DFT results

With DD-PBE0 on HSE06 geometries, we obtain for a defect pair of a substitutional N impurity at the O site and a substitutional Zn impurity at the Al site in corundum (Al₂O₃) (charge 0, spin 1, about C1 symmetry, nucleus: Zn with 5 O at 1.91 to 2.22 Å and 1 N at 2.28 Å, part of the defect, 2.28 Å from the atom with the most spin) (remark: the isotropic part lacks core polarization) an a_iso(⁶⁷Zn) of -11.2 MHz and a ⁶⁷Zn anisotropic hyperfine constant b (A∥ = a + 2b) of 2.66 MHz.

Calculations on a defect pair of a substitutional Li impurity at the Zn site and a substitutional S impurity at the O site in wurtzite ZnO (charge 0, spin 1/2, about Cs symmetry, nucleus: Zn with 3 O at 1.94 to 1.95 Å and 1 S at 2.28 Å, 2.28 Å from the atom with the most spin, mean of 2 alike) with r2SCAN on HSE06 geometries (remark: this charge is never the stable one; the isotropic part lacks core polarization) yield an a_iso(⁶⁷Zn) of -12.8 MHz and a ⁶⁷Zn anisotropic hyperfine constant b (A∥ = a + 2b) of -1.79 MHz.